First-principles data

Si vacancy on the Si-terminated (001) surface of ThSi2-type LaSi2, ideal bulk truncation, energetically most favorable termination by RPBE (remark: not checked against measurements; its lowest form is 2 × Si vacancy plus Si adatom; uses lower magnetic states in which it wasn't relaxed; this ideal face wouldn't be stable in equilibrium) => effective energy of formation at 300 °C with respect to the bulk stoichiometric crystal -0.37 eV
ZrN in No. 225, Li diffusion by exchange with a vacancy, occupying the Zr lattice site, associated with a missing Zr atom by RPBE on r2SCAN geometries (remark: not checked against measurements) => E_b(solute–vacancy), with E_b > 0 for attraction 0.00 eV
hydroxylated monoclinic HfO2(-111), with 2.3 terminal OH and 2.3 bridging OH per nm², surface Hf atom (bonded to 6 O, and to C of the adsorbate; 1.6 Å below the adsorbate-free surface's top heavy atom) beside intact adsorbed AlEt3, coverage 0.76 per nm² by PBEsol ΔSCF on r2SCAN+rVV10 geometries (remark: its lab check passed, but had no case like this; its calibration, in a metal, may not carry over; a bond of the surface opens; less sure for a transition metal in a compound) => binding energy E_b of the hafnium 4f7/2 level with respect to the vacuum level of the surface without adsorbates (calibrated to one measured line) 20.97 eV
Si0.5Ge0.5(100)-(2×1), with one Cl on each dimer atom, recoil ejection of Cl from the surface, kick 25° from the outward normal at a random open azimuth to the Cl atom, which has 1 Cl-Ge bond to the surface and is outermost, 1.22 nm² cell at 0 K by r2SCAN => pre-recoil Cl–Ge bond distance between the kicked species and the surface 2.17 angstrom, Bader effective charge of the struck chlorine atom before momentum transfer -0.51 e
SiI2OH(a) → SiIOH(a) + I(a) on the Si-terminated (110) face of Mo3Si by harmonic transition-state theory on r2SCAN+rVV10//rev-vdW-DF2 (remark: the same calculation in rev-vdW-DF2 missed its lab check on barriers) => log10 k_f(200 °C) in s⁻¹ 10.7, log10 k_f(300 °C) in s⁻¹ 11.0, log10 k_f(400 °C) in s⁻¹ 11.2, log₁₀(k_−1/s⁻¹), reverse step, per site with θ = 1 for each reacting adsorbate, T = 300 °C 11.5
HCl(ads) on Mo(321) by optB88-vdW//rev-vdW-DF2 (remark: the same calculation in rev-vdW-DF2 missed its lab check on binding energies; some starts fell apart, so it may be short-lived) => ΔG_ads (harmonic approximation, 200 °C, 10 Pa) 0.60 eV, ΔG_ads (harmonic approximation, 300 °C, 10 Pa) 0.80 eV, ΔG_ads (harmonic approximation, 400 °C, 10 Pa) 1.01 eV
aqueous ligand substitution [AlF4(H2O)2]⁻ + F⁻ → [AlF5(H2O)]²⁻ + H2O by r2SCAN-D4/SMD//B3LYP-D4 with 12 explicit outer waters (remark: the same calculation in ωB97M-V/SMD missed its lab check; the method's mean absolute error on like measurements is 1.9 log units) => log K for binding at 25 °C -2.9
gaseous butylamine (BuNH2), C atom (bonded to 2 H, N and C), free molecule by r2SCAN ΔSCF on r2SCAN+rVV10 geometries => C 1s core-electron binding energy (CEBE) relative to vacuum after calibration to a single measured line 291.27 eV, carbon 1s core-electron binding energy shift (ΔCEBE) from C bonded to 4 H in gaseous CH4 0.42 eV, initial-state C 1s chemical shift referenced to C bonded to 4 H atoms in the free CH4 molecule 1.08 eV, final-state component ΔE_final of the C 1s shift from C bonded to 4 H in CH4 gas -0.66 eV
a stack of amorphous Ta2O5 between TiN(001) electrodes with 5.2 more O per nm², interface 2 by PBEsol (remark: one small model of the interface; the same calculation in HSE06 failed its lab check on electron barriers) => valence band offset between the electrode Fermi level and the oxide VBM 1.81 eV
CH3C adlayer on the Rh(211) surface, slab area 1.07 × 10⁻¹⁴ cm² per cell by rev-vdW-DF2 (remark: a forced packing, past saturation) => average formation energy per adsorbate at a coverage of 12.2 nm⁻², relative to gas-phase CH4 and H2 2.10 eV
DEZn adsorbed on clean Cu(111), coverage 0.67 per nm², reacted: split into ZnC2H5 (on Cu) and C2H5 (on Cu), 1 Zn-C bond opened by r2SCAN+rVV10 (remark: this method missed its lab check; other products may be lower) => energy change on reactive adsorption of the gas-phase molecule (negative if exothermic) -1.57 eV
CaF2 in No. 225, C1 (fluorite) structure, fully relaxed tensile deformation in the [111] direction by r2SCAN (remark: past the first instability in r2SCAN) => Cauchy stress at 12.5% tensile strain 6.60 GPa, Cauchy stress at 15% tensile strain 6.77 GPa, Cauchy stress at 17.5% tensile strain 6.67 GPa, Cauchy stress at 20% tensile strain 6.44 GPa